When potassium lanthanum hafnium oxide (KLaHf2O6) [I-42m, #121] (+1.5% uniaxial strain along [001]) is calculated with DFT (PBEsol), the lowest optical phonon at the zone centre (negative if imaginary) is -78.16 cm⁻¹.

We ran PET-MAD-S 1.6 (machine-learned potential) on cadmium mercury zinc sulfide (CdHgZnS3) [P3m1, #156] (+1% biaxial strain in the (0001) plane) and found that its lowest optical phonon at the zone centre (negative if imaginary) is 28.31 cm⁻¹.

We ran PET-OMAD-S (machine-learned potential) on hafnium scandium nitride (HfSc3N4) [Pm-3m, #221] and found that its lowest optical phonon at the zone centre (negative if imaginary) is 198.4 cm⁻¹.

When ordered PdSn0.75Si0.25 [R3, #146] is calculated with PET-MAD-S 1.6 (machine-learned potential), the lowest optical phonon at the zone centre (negative if imaginary) is 53.48 cm⁻¹.

We ran SevenNet-0 (machine-learned potential) on CaIn2AsP [P6_3mc, #186] and found that its lowest optical phonon at the zone centre (negative if imaginary) is 29.66 cm⁻¹.

When ordered Si0.5Ge0.5 [P-6m2, #187] is calculated with GFN1-xTB (tight binding), the lowest optical phonon at the zone centre (negative if imaginary) is 47.41 cm⁻¹.

We ran vdW-DF on platinum silicide (Pt2Si) [I4/mmm, #139] (+3.6% biaxial strain in the (110) plane, other dimensions held) (remark: doubtful: the differences between the cells may be largely numerical noise or rounding) and found that its lowest optical phonon at the zone centre (negative if imaginary) is 87.19 cm⁻¹.

When the Ti-W-Al compound TiWAl4 [Amm2, #38] is calculated with MACE-MPA-0 (machine-learned potential), the lowest optical phonon at the zone centre (negative if imaginary) is 130.2 cm⁻¹.

We ran DFT-LDA on ordered Hg0.75Zn0.25Te [P-4m2, #115] (-1.2% biaxial strain in the (001) plane) and found that its lowest optical phonon at the zone centre (negative if imaginary) is 20.23 cm⁻¹.

We ran MACE-MPA-0 (machine-learned potential) on sodium lithium copper oxide (NaLi2CuO2) [I4mm, #107] and found that its lowest optical phonon at the zone centre (negative if imaginary) is 148.8 cm⁻¹.

We ran CHGNet 0.3.0 (machine-learned potential) on the Mg-In compound MgIn [P-6m2, #187] and found that its lowest optical phonon at the zone centre (negative if imaginary) is 60.16 cm⁻¹.

We ran MACE-MPA-0+D3(BJ) (machine-learned potential) on scandium zinc tin oxide (Sc2ZnSnO6) [P-6m2, #187] and found that its lowest optical phonon at the zone centre (negative if imaginary) is -41.16 cm⁻¹.

We ran DFT (PBEsol) on TiW [Cmmm] (-3% biaxial strain in the (001) plane) and found that its lowest optical phonon at the zone centre (negative if imaginary) is 151.1 cm⁻¹.

We ran PET-OMat-S (machine-learned potential) on TaVMo2P4 [Pmm2] and found that its lowest optical phonon at the zone centre (negative if imaginary) is 83.86 cm⁻¹.

When lithium bismuth sulfide (LiBiS3) [R-3c, #167] is calculated with DFT (PBEsol), the lowest optical phonon at the zone centre (negative if imaginary) is -110.2 cm⁻¹.

We ran DFT-LDA on a two-dimensional (2D) nanosheet of GeSe (+2.25% uniaxial strain along a shortest lattice vector) and found that its lowest optical phonon at the zone centre (negative if imaginary) is 43.92 cm⁻¹.

We ran SevenNet-0 (machine-learned potential) on lutetium gallium oxide (LuGaO3) [Cm, #8] and found that its lowest optical phonon at the zone centre (negative if imaginary) is 77.75 cm⁻¹.

We ran DFT (PBEsol) on KLiH2S2 [P-4m2, #115] (at 8 GPa) and found that its lowest optical phonon at the zone centre (negative if imaginary) is -383.5 cm⁻¹.

We ran DFT (PBEsol) on the Mg-Hf compound MgHf [R-3m, #166] and found that its lowest optical phonon at the zone centre (negative if imaginary) is 108.4 cm⁻¹.

When Ga7PAs5Sb [R3m, #160] is calculated with GFN1-xTB (tight binding), the lowest optical phonon at the zone centre (negative if imaginary) is 22.74 cm⁻¹.

When zirconium nitride (Zr3N4) [I-43d, #220] is calculated with SevenNet-0+D3(BJ) (machine-learned potential), the lowest optical phonon at the zone centre (negative if imaginary) is 87.02 cm⁻¹.

When PdNiSi [F-43m] is calculated with DFT (PBE), the lowest optical phonon at the zone centre (negative if imaginary) is 193.8 cm⁻¹.

We ran PET-MAD-S 1.6 (machine-learned potential) on CsCl-type RuSi (-2% uniaxial strain along [110]) and found that its lowest optical phonon at the zone centre (negative if imaginary) is 221.2 cm⁻¹.

When scandium cobalt hydride (ScCoH2) [Pmmm, #47] is calculated with PET-OMat-S (machine-learned potential), the lowest optical phonon at the zone centre (negative if imaginary) is -43.76 cm⁻¹.